Calculated properties

An arsenic-on-oxygen substitution in corundum-type Ga2O3 (charge state -1, free-carrier scattering neglected, directionally averaged) was studied in HSE06 (partly with r²SCAN force constants) + T-matrix and Boltzmann transport (remark: the same calculation in r2SCAN missed its lab check on dopants that give free carriers; the defect's scattering is probably a little low), where its lattice thermal conductivity at 300 K (1e17 defects/cm³) equals 14.7 W/(m K), its lattice thermal conductivity at 300 K (1e18 defects/cm³) equals 14.6 W/(m K), its lattice thermal conductivity at 300 K (1e19 defects/cm³) equals 13.8 W/(m K), its lattice thermal conductivity at 300 K (1e20 defects/cm³) equals 10.3 W/(m K) and its lattice thermal conductivity at 300 K (1e21 defects/cm³) equals 5.11 W/(m K).

Within HSE06 (partly with r²SCAN force constants) + T-matrix and Boltzmann transport, Gd on Ga's site in wurtzite GaN (space group P63mc) (neutral, 1e20 defects/cm³, averaged over directions) (remark: the same calculation in r2SCAN missed its lab check; from a small supercell, whose images affect the defect strongly) is found to have a lattice thermal conductivity at 300 K (with only the defect's mass change) of 131 W/(m K) and a lattice thermal conductivity at 300 K (with only the defect's force-constant change) of 130 W/(m K).

An aluminum-on-silicon substitution in beta-N4Si3 (q = -1, defect density 1×10²⁰ cm⁻³, without phonon-carrier scattering, orientational average) was studied in PBEsol (partly with r²SCAN force constants) + T-matrix and Boltzmann transport (remark: the same calculation in r2SCAN missed its lab check on dopants that give free carriers; the defect's scattering is probably a little low; this method makes the pure crystal's conductivity far too high), where its lattice thermal conductivity at 300 K (free paths limited by boundaries to 20 nm) equals 20.7 W/(m K), its lattice thermal conductivity at 300 K (free paths limited by boundaries to 100 nm) equals 47.4 W/(m K) and its lattice thermal conductivity at 300 K (free paths limited by boundaries to 1000 nm) equals 92.6 W/(m K).

Within r²SCAN + T-matrix and Boltzmann transport, an interstitial silicon atom in zinc-blende AlP (q = +2, n_def = 1 × 10²⁰ cm⁻³, no scattering by free carriers) (remark: this method missed its lab check on dopants that give free carriers; the defect's scattering is probably a little low; rough, as an atom is too loosely held to be harmonic) is found to have a lattice thermal conductivity at 300 K (free paths limited by boundaries to 20 nm) of 10.3 W/(m K), a lattice thermal conductivity at 300 K (free paths limited by boundaries to 100 nm) of 19.6 W/(m K) and a lattice thermal conductivity at 300 K (free paths limited by boundaries to 1000 nm) of 29.2 W/(m K).

An interstitial tungsten atom in cubic diamond (C) (electrically neutral) was studied in PBEsol (partly with r²SCAN force constants) + T-matrix and Boltzmann transport (remark: the same calculation in r2SCAN missed its lab check; from a small supercell, whose images affect the defect strongly), where its lattice thermal conductivity at 300 K (1e17 defects/cm³) equals 2270 W/(m K), its lattice thermal conductivity at 300 K (1e18 defects/cm³) equals 2030 W/(m K), its lattice thermal conductivity at 300 K (1e19 defects/cm³) equals 1230 W/(m K) and its lattice thermal conductivity at 300 K (1e20 defects/cm³) equals 341 W/(m K).

cubic MgO (space group Fm-3m, no. 225) was studied in HSE06 (partly with r²SCAN force constants) + Boltzmann transport (3- and 4-phonon and isotope scattering) (remark: not checked against measurements), where its lattice thermal conductivity at 300 K (free paths limited by boundaries to 20 nm) equals 19.8 W/(m K), its lattice thermal conductivity at 300 K (free paths limited by boundaries to 100 nm) equals 33.2 W/(m K) and its lattice thermal conductivity at 300 K (free paths limited by boundaries to 1000 nm) equals 45.5 W/(m K).

Within HSE06 (partly with r²SCAN force constants) + T-matrix and Boltzmann transport, Pt on In's site in zinc-blende InP (space group F-43m) (charge -1, no free-carrier scattering, 1e20 defects/cm³) (remark: the same calculation in r2SCAN missed its lab check on dopants that give free carriers; the defect's scattering is probably a little low; rough, as its electronic state depends on the k-points; the force constants are rough) is found to have a lattice thermal conductivity at 300 K (free paths limited by boundaries to 20 nm) of 3.51 W/(m K), a lattice thermal conductivity at 300 K (free paths limited by boundaries to 100 nm) of 6.88 W/(m K) and a lattice thermal conductivity at 300 K (free paths limited by boundaries to 1000 nm) of 11.7 W/(m K).

Within r²SCAN + T-matrix and Boltzmann transport, an indium-on-aluminum substitution in zinc-blende AlSb (charge state 0, 1×10²⁰ defects per cm³) (remark: this method missed its lab check) is found to have a lattice thermal conductivity at 300 K (free paths limited by boundaries to 20 nm) of 5.10 W/(m K), a lattice thermal conductivity at 300 K (free paths limited by boundaries to 100 nm) of 11.4 W/(m K) and a lattice thermal conductivity at 300 K (free paths limited by boundaries to 1000 nm) of 21.3 W/(m K).

Within HSE06 (partly with r²SCAN force constants) + T-matrix and Boltzmann transport, a carbon-on-aluminum substitution in alpha-Al2O3 (off-site C, q = +1, direction-averaged, carrier scattering not included) (remark: the same calculation in r2SCAN missed its lab check on dopants that give free carriers; the defect's scattering is probably a little low) is found to have a lattice thermal conductivity at 300 K (1e17 defects/cm³) of 37.3 W/(m K), a lattice thermal conductivity at 300 K (1e18 defects/cm³) of 37.2 W/(m K), a lattice thermal conductivity at 300 K (1e19 defects/cm³) of 36.0 W/(m K), a lattice thermal conductivity at 300 K (1e20 defects/cm³) of 28.9 W/(m K) and a lattice thermal conductivity at 300 K (1e21 defects/cm³) of 15.4 W/(m K).

A zirconium-on-silicon substitution in zinc-blende GeSi (modeled as ordered, 1 x 10^20 uncharged defects per cm^3, with off-centering of the zirconium atom) was studied in HSE06 (partly with r²SCAN force constants) + T-matrix and Boltzmann transport (remark: the same calculation in r2SCAN missed its lab check; from a small supercell, whose images affect the defect strongly; the real, disordered material conducts heat much less well), where its lattice thermal conductivity at 300 K (with only the defect's mass change) equals 76.6 W/(m K) and its lattice thermal conductivity at 300 K (with only the defect's force-constant change) equals 41.0 W/(m K).

A sodium-on-silicon substitution in 4H-CSi (4H polytype, quasi-cubic Si site, charge q = 0, spin moment 3 μB, defect density 1 × 10²⁰ cm⁻³, orientational average) was studied in HSE06 (partly with r²SCAN force constants) + T-matrix and Boltzmann transport (remark: the same calculation in r2SCAN missed its lab check; leaves out scattering by the defect's spin or reorientation; the change in the bonds probably reaches beyond the atoms calculated; from a small supercell, whose images affect the defect strongly), where its lattice thermal conductivity at 300 K (with only the defect's mass change) equals 459 W/(m K) and its lattice thermal conductivity at 300 K (with only the defect's force-constant change) equals 180 W/(m K).

A magnesium-on-zirconium substitution in m-O2Zr (defect charge -2, excluding free-carrier scattering, n_def = 1×10²⁰ cm⁻³, cell with a < b < c) was studied in PBEsol (partly with r²SCAN force constants) + T-matrix and Boltzmann transport (remark: the same calculation in r2SCAN missed its lab check on dopants that give free carriers; the defect's scattering is probably a little low; the host's anharmonic force constants fit less well than usual), where its lattice thermal conductivity at 300 K (along a) equals 8.94 W/(m K), its lattice thermal conductivity at 300 K (along b) equals 10.6 W/(m K) and its lattice thermal conductivity at 300 K (perpendicular to a and b) equals 8.09 W/(m K).

Within HSE06 (partly with r²SCAN force constants) + T-matrix and Boltzmann transport, an interstitial titanium atom in Si-I (defect charge +1, spin moment 3 μB, concentration 1·10²⁰ cm⁻³, neglecting scattering by free electrons and holes) (remark: the same calculation in r2SCAN missed its lab check on dopants that give free carriers; leaves out scattering by the defect's spin or reorientation) is found to have a lattice thermal conductivity at 300 K (with only the defect's force-constant change, as if it had no mass) of 121 W/(m K).

Within r²SCAN + T-matrix and Boltzmann transport, an interstitial oxygen atom in zinc-blende AsGa (space group F-43m, no. 216) (charge state 0, 1×10²⁰ defects per cm³) (remark: this method missed its lab check; rough, as an atom is too loosely held to be harmonic; its structure depends on the supercell's size) is found to have a lattice thermal conductivity at 300 K (with only the defect's force-constant change, as if it had no mass) of 27.9 W/(m K).

Within HSE06 (partly with r²SCAN force constants) + T-matrix and Boltzmann transport, a sodium-on-zinc substitution in rhombohedral GaInO4Zn (space group R3m, no. 160) (ordered approximant, 1e20 defects/cc, each with charge -1, excl. free-carrier scattering, directional avg.) (remark: the same calculation in r2SCAN missed its lab check on dopants that give free carriers; the defect's scattering is probably a little low; the change in the bonds probably reaches beyond the atoms calculated; the real, disordered material conducts heat much less well) is found to have a lattice thermal conductivity at 300 K (with only the defect's force-constant change) of 22.7 W/(m K).

A zinc-on-indium substitution in wurtzite InN (space group P63mc, no. 186) (q = -1, defect density 1×10²⁰ cm⁻³, without phonon-carrier scattering, orientational average) was studied in r²SCAN + T-matrix and Boltzmann transport (remark: this method missed its lab check on dopants that give free carriers; the defect's scattering is probably a little low), where its lattice thermal conductivity at 300 K (with only the defect's force-constant change) equals 87.1 W/(m K).

Within HSE06 (partly with r²SCAN force constants) + T-matrix and Boltzmann transport, a boron-on-beryllium substitution in bromellite (BeO) (off-site B, q = -1, direction-averaged, carrier scattering not included) (remark: the same calculation in r2SCAN missed its lab check on dopants that give free carriers; the defect's scattering is probably a little low) is found to have a lattice thermal conductivity at 300 K (1e17 defects/cm³) of 382 W/(m K), a lattice thermal conductivity at 300 K (1e18 defects/cm³) of 374 W/(m K), a lattice thermal conductivity at 300 K (1e19 defects/cm³) of 314 W/(m K), a lattice thermal conductivity at 300 K (1e20 defects/cm³) of 144 W/(m K) and a lattice thermal conductivity at 300 K (1e21 defects/cm³) of 40.3 W/(m K).

A gallium-on-indium substitution in bixbyite In2O3 (space group Ia-3, no. 206) (In position of site symmetry S6, charge state 0) was studied in HSE06 (partly with r²SCAN force constants) + T-matrix and Boltzmann transport (remark: the same calculation in r2SCAN missed its lab check), where its lattice thermal conductivity at 300 K (1e17 defects/cm³) equals 12.8 W/(m K), its lattice thermal conductivity at 300 K (1e18 defects/cm³) equals 12.8 W/(m K), its lattice thermal conductivity at 300 K (1e19 defects/cm³) equals 12.7 W/(m K), its lattice thermal conductivity at 300 K (1e20 defects/cm³) equals 12.4 W/(m K) and its lattice thermal conductivity at 300 K (1e21 defects/cm³) equals 10.7 W/(m K).

Within PBEsol (partly with r²SCAN force constants) + T-matrix and Boltzmann transport, a phosphorus-on-germanium substitution in rutile GeO2 (space group P42/mnm, no. 136) (q = +1, defect density 1×10²⁰ cm⁻³, without phonon-carrier scattering, orientational average) (remark: the same calculation in r2SCAN missed its lab check on dopants that give free carriers; the defect's scattering is probably a little low) is found to have a lattice thermal conductivity at 300 K (free paths limited by boundaries to 20 nm) of 12.5 W/(m K), a lattice thermal conductivity at 300 K (free paths limited by boundaries to 100 nm) of 22.0 W/(m K) and a lattice thermal conductivity at 300 K (free paths limited by boundaries to 1000 nm) of 32.9 W/(m K).

Within HSE06 (partly with r²SCAN force constants) + T-matrix and Boltzmann transport, Ta on B's site in BN (space group F-43m) (neutral, 2 unpaired electrons, 1e20 defects/cm³) (remark: the same calculation in r2SCAN missed its lab check; leaves out scattering by the defect's spin or reorientation; the force constants are rough) is found to have a lattice thermal conductivity at 300 K (free paths limited by boundaries to 20 nm) of 56.3 W/(m K), a lattice thermal conductivity at 300 K (free paths limited by boundaries to 100 nm) of 136 W/(m K) and a lattice thermal conductivity at 300 K (free paths limited by boundaries to 1000 nm) of 234 W/(m K).

Within HSE06 (partly with r²SCAN force constants) + T-matrix and Boltzmann transport, an indium-on-zinc substitution in wurtzite OZn (space group P63mc, no. 186) (q = +1, defect density 1×10²⁰ cm⁻³, without phonon-carrier scattering, orientational average) (remark: the same calculation in r2SCAN missed its lab check on dopants that give free carriers; the defect's scattering is probably a little low) is found to have a lattice thermal conductivity at 300 K (with only the defect's force-constant change) of 49.1 W/(m K).

Within HSE06 (partly with r²SCAN force constants) + T-matrix and Boltzmann transport, an interstitial hydrogen atom in monoclinic HfO2 (space group P21/c, no. 14) (q = +1, defect density 1×10²⁰ cm⁻³, without phonon-carrier scattering, orientational average) (remark: the same calculation in r2SCAN missed its lab check on dopants that give free carriers; the defect's scattering is probably a little low; the host's anharmonic force constants fit less well than usual) is found to have a lattice thermal conductivity at 300 K (free paths limited by boundaries to 20 nm) of 5.17 W/(m K), a lattice thermal conductivity at 300 K (free paths limited by boundaries to 100 nm) of 8.03 W/(m K) and a lattice thermal conductivity at 300 K (free paths limited by boundaries to 1000 nm) of 11.2 W/(m K).

An interstitial boron atom in wurtzite AlN (q = +3, defect density 1×10²⁰ cm⁻³, without phonon-carrier scattering, orientational average) was studied in PBEsol (partly with r²SCAN force constants) + T-matrix and Boltzmann transport (remark: the same calculation in r2SCAN missed its lab check on dopants that give free carriers; the defect's scattering is probably a little low; from a small supercell, whose images affect the defect strongly), where its lattice thermal conductivity at 300 K (with only the defect's force-constant change, as if it had no mass) equals 121 W/(m K).

Substitutional calcium in Ge-I (relaxed off-site Ca, interstitial–vacancy-like configuration, defect charge -2, excluding scattering by free electrons and holes) was studied in r²SCAN + T-matrix and Boltzmann transport (remark: this method missed its lab check on dopants that give free carriers), where its lattice thermal conductivity at 300 K (1e17 defects/cm³) equals 60.2 W/(m K), its lattice thermal conductivity at 300 K (1e18 defects/cm³) equals 58.4 W/(m K), its lattice thermal conductivity at 300 K (1e19 defects/cm³) equals 47.8 W/(m K) and its lattice thermal conductivity at 300 K (1e20 defects/cm³) equals 24.4 W/(m K).